When the reaction Si-H* + Hf(MeCp)2Me(OMe) → Si-Hf(MeCp)2(OMe)* + CH4 (Hf(MeCp)2Me(OMe) = methoxo(methyl)bis(methylcyclopentadienyl)hafnium) on Si(110) surface with each topmost Si atom capped by one hydrogen atom (1.25 nm² surface unit cell) is calculated with r²SCAN+rVV10 (remark: not checked against measurements), the E(adsorbed products) − E(separated reactants) is -0.55 eV, the ΔE$_r$ for non-interacting reactants going to non-interacting products is -0.38 eV, the reaction energy including product desorption, relative to the separated reactants, with the surface annealed is -0.63 eV and the energy required to desorb the gaseous product is 0.17 eV.
We ran optB88-vdW//r²SCAN+rVV10 on the reaction C5H14NSi* → CH2* + C4H12NSi* at a full inhibitor layer of (dimethylamino)trimethylsilane (bound by SiMe3(NMe2) → SiC5H14N* + ½ H2; 2.2 per nm²) on bare Ru(10-10) (0.92 nm² cell) (remark: r2SCAN+rVV10 missed its lab check on layers' densities and losses; its electronic state is in doubt; r2SCAN+rVV10's magnetism here may be an artefact; the products may lie far above their lowest places) and found that its reaction energy to the adsorbed products is -0.24 eV.
When the reaction HfCl4 → HfCl4 (which only trades Cl with the surface, and is left with no bond to it) on Cu(100) with 0.5 ML Cl in fourfold hollows, c(2×2) (1.01 nm² surface unit cell) is calculated with RPBE//r²SCAN+rVV10 (remark: not checked against measurements; a product has no bond to the surface, and might desorb), the E(adsorbed products) − E(separated reactants) is 0.34 eV.
We ran optB88-vdW//r²SCAN+rVV10 on the reaction [C6H4N3]* + Hf(NMe2)4 → NMe2* + [C6H4N3]Hf(NMe2)3* (Hf(NMe2)4 = tetrakis(dimethylamido)hafnium) at a full inhibitor layer of benzotriazole (bound by benzotriazole + OH* → C6H4N3* + H2O; 4.2 per nm²), less one molecule per cell, on amorphous HfO$_2$ with 6.7×10¹⁴ OH/cm² (1.19 nm² surface unit cell) (remark: not checked against measurements; in the adsorbed product the ligand only bridges to the surface; one patch of a glass that a learned potential made) and found that its E(adsorbed products) − E(separated reactants) is -1.27 eV.
We ran optB88-vdW//r²SCAN+rVV10 on the reaction Cu(dmap)2 → C10H23CuN2O2* + H* (by C-H scission, with the H going to the surface's N; Cu(dmap)2 = bis(1-dimethylamino-2-propoxo)copper) on clean TiN(100) (1.78 nm² surface unit cell) (remark: not checked against measurements) and found that its E(adsorbed products) − E(separated reactants) is -2.98 eV.
We ran HSE06-D3(BJ)//r²SCAN+rVV10 on the reaction [C5H4N]H* + HfCl4 → [C5H4N]HfCl3* + HCl at a full inhibitor layer of pyridine (bound by pyridine → C5H4N* + H*; 2.0 per nm²), less one molecule per cell, on amorphous MoO$_3$ with an OH density of 4.1 nm⁻², as a model of native Mo oxide (1.46 nm² surface unit cell) (remark: not checked against measurements; one patch of a glass that a learned potential made) and found that its E(adsorbed products) − E(separated reactants) is 0.43 eV.
We ran HSE06-D3(BJ)//r²SCAN+rVV10 on the reaction Co(CO)2* + H2 → Co(CO)(H2)* + CO (with the co-reactant's H-H bond parted) on methylated amorphous SiO2 (a model of SiOCH), with 2.8 Si-CH3 and 1.4 OH per nm², carrying the product of O-H* + CoCp(CO)2 → O-Co(CO)2* + CpH (1.45 nm² cell) (remark: not checked against measurements; a structure isn't fully relaxed; one patch of a glass that a learned potential made; the slab may have a lower form) and found that its ΔE$_r$ for non-interacting reactants going to non-interacting products is 1.21 eV.
When the reaction Ru(tmm)(CO)3 → RuC6H6O2* + CO* (Ru(tmm)(CO)3 = tricarbonyl(trimethylenemethane)ruthenium) at a full inhibitor layer of (dimethylamino)trimethylsilane (bound by SiMe3(NMe2) → SiC3H9* + C2H6N*; 1.1 per nm²), less one molecule per cell, on Mo(110), with half a layer of O in threefold hollows (2×1) (1.82 nm² cell) is calculated with optB88-vdW//r²SCAN+rVV10 (remark: not checked against measurements), the E(adsorbed products) − E(separated reactants) is -0.58 eV.
We ran rev-vdW-DF2//r²SCAN+rVV10 on the reaction [C5H7O2]* + TiCl4 → Cl* + [C5H7O2]TiCl3* at a full inhibitor layer of acetylacetone (enol) (bound by Hacac + OH* → C5H7O2* + H2O; 2.0 per nm²), less one molecule per cell, on amorphous TiO$_2$ with 4.1×10¹⁴ OH/cm² (1.46 nm² surface unit cell) (remark: not checked against measurements; one patch of a glass that a learned potential made) and found that its E(adsorbed products) − E(separated reactants) is -0.15 eV.
When the reaction Ge-H* + Hf(NMe2)4 → Ge-NMe2* + HfH(NMe2)3 (Hf(NMe2)4 = tetrakis(dimethylamido)hafnium) on Ge(100)-(2×1) with two H per dimer, one on each dimer atom (1.28 nm² surface unit cell) is calculated with rev-vdW-DF2//r²SCAN+rVV10 (remark: not checked against measurements), the E(adsorbed products) − E(separated reactants) is 0.19 eV, the ΔE$_r$ for non-interacting reactants going to non-interacting products is 0.79 eV and the energy required to desorb the gaseous product is 0.60 eV.
When the reaction [C4H10O3P]* + Ru(tmm)(CO)3 → [C4H10O3P]Ru(tmm)(CO)2* + CO (Ru(tmm)(CO)3 = tricarbonyl(trimethylenemethane)ruthenium) at a full inhibitor layer of butylphosphonic acid (bound by BuPO3H2 + OH* → PC4H10O3* + H2O; 4.7 per nm²), less one molecule per cell, on amorphous Ta2O5 with 4.7 OH per nm² (1.27 nm² cell) is calculated with rev-vdW-DF2//r²SCAN+rVV10 (remark: not checked against measurements; one patch of a glass that a learned potential made; the reference layer relaxed to a lower form; the slab has a lower form), the E(adsorbed products) − E(separated reactants) is 1.48 eV.
We ran HSE06-D3(BJ)//r²SCAN+rVV10 on the reaction O-H* + MoOCl4 → O-MoOCl3* + HCl on Si-OH/Ge-H-terminated Si$_{0.5}$Ge$_{0.5}$(100), every dimer having OH on its Si and H on its Ge, on alternate sides of the row (1.22 nm² surface unit cell) (remark: not checked against measurements; its electronic state is in doubt; one random arrangement of the alloy) and found that its E(adsorbed products) − E(separated reactants) is -1.16 eV, its ΔE$_r$ for non-interacting reactants going to non-interacting products is -0.92 eV and its energy required to desorb the gaseous product is 0.24 eV.
We ran rev-vdW-DF2//r²SCAN+rVV10 on the reaction C8H17S* → C8H17* + S* at a full inhibitor layer of 1-octanethiol (bound by OctSH → C8H17S* + ½ H2; 6.1 per nm²) on clean (110) facet of W (1.48 nm² surface unit cell) (remark: r2SCAN+rVV10 missed its lab check on layers' densities and losses; the products may lie far above their lowest places) and found that its reaction energy to the adsorbed products is 0.25 eV.
When the reaction O-H* + MoO2Cl2 → O-MoO2Cl* + HCl at a full inhibitor layer of butylphosphonic acid (bound by BuPO3H2 + OH* → PC4H10O3* + H2O; 1.4 per nm²), less one molecule per cell, on amorphous WO$_3$ slab with a surface OH density of 4.1 per nm², modeling the native oxide on tungsten (1.46 nm² surface unit cell) is calculated with optB88-vdW//r²SCAN+rVV10 (remark: not checked against measurements; one patch of a glass that a learned potential made), the E(adsorbed products) − E(separated reactants) is -0.52 eV and the ΔE$_r$ for non-interacting reactants going to non-interacting products is -0.29 eV.
When the reaction O-H* + MoO2Cl2 → O-MoO2Cl* + HCl at a full inhibitor layer of octylphosphonic acid (bound by OctPO3H2 → OctPO3H2*; 4.5 per nm²), less one molecule per cell, on amorphous Al2O3 with 7.2 OH per nm² (1.11 nm² cell) is calculated with rev-vdW-DF2//r²SCAN+rVV10 (remark: not checked against measurements; one patch of a glass that a learned potential made; the reference layer relaxed to a lower form; the slab has a lower form), the ΔE$_r$ for non-interacting reactants going to non-interacting products is 0.46 eV.
When the reaction N-H* + Rh(acac)3 → N-Rh(acac)2* + Hacac (Rh(acac)3 = tris(acetylacetonato)rhodium) on amorphous Si3N4 with 4.3 NH2 and 4.3 NH per nm² (2.33 nm² cell) is calculated with rev-vdW-DF2//r²SCAN+rVV10 (remark: not checked against measurements; its edge-sharing tetrahedra may be unusually reactive; one patch of a glass that a learned potential made; the slab has a lower form), the E(adsorbed products) − E(separated reactants) is -0.03 eV, the ΔE$_r$ for non-interacting reactants going to non-interacting products is 1.09 eV and the energy required to desorb the gaseous product is 1.12 eV.